Computed values

r2SCAN+rVV10 predicts that the reaction Cl* + RuO4 → RuO4Cl* (bound by one of its O in the place of that Cl) on Cl-terminated monoclinic HfO2(-111) (2.3 terminal and 6.9 bridging Cl nm⁻²) (1.31 nm² of surface per supercell) (remark: includes the strain of a crowded layer) has a Ru–Cl separation at the saddle point for the bond that forms of 2.45 Å, an O–Hf separation at the saddle point for the bond that forms of 2.09 Å, a d_TS(Cl–Hf) of the bond cleaved in the reaction of 3.06 Å, a minimum possible magnitude of the transition state's imaginary frequency of 48 1/cm and a zero-point energy correction to the transition-state energy relative to the separated reactants of 0.03 eV.